Computed values

Al at the Σ17 (530)[001] symmetric tilt grain boundary in bcc Mo (one solute atom per 0.87 nm²) was studied in DFT (PBEsol) (remark: the same calculation in r2SCAN missed its lab check), where its ΔE_seg for the most stable segregation site, bulk Mo substitutional reference (negative = attractive) equals -0.11 eV.